Simulation summary

| Crystal | Space group | Theory | Result |
|---|---|---|---|
| VBa2S4 | P21/m | DFT-r2SCAN | mean distance from S to its nearest neighbour 2.205 Å |
| LiH3S2 | C2/m | HSE06+D3 | mean distance from S to its nearest neighbour 1.354 Å |
| MoNa4N2SO | P1 | DFT-HSE06 | mean distance from S to its nearest neighbour 2.357 Å |
| Sn3TaS6Se2 | Pm | r2SCAN+rVV10 | mean distance from S to its nearest neighbour 2.508 Å |
| Ga2In2Te5S | Cm | r2SCAN+D3(BJ) | mean distance from S to its nearest neighbour 2.428 Å; mean distance from Te to its nearest neighbour 2.620 Å |